Simulation summary

[DFT-r2SCAN] vanadium rhenium carbide (V2ReC) (P6_3/mmc, no. 194): formation energy per atom = -0.4 eV atom⁻¹
[DFT-HSE06] SrAl2SiO3N2 (P2_12_12_1, no. 19): formation energy per atom = -2.4 eV atom⁻¹
[r²SCAN+rVV10] K16SnSi7Se8S16 (Cm, no. 8): formation energy per atom = -1.2 eV atom⁻¹
[DFT-r2SCAN] tantalum vanadium oxide (TaV2O6) (P4_2/mnm, no. 136): formation energy per atom = -2.8 eV atom⁻¹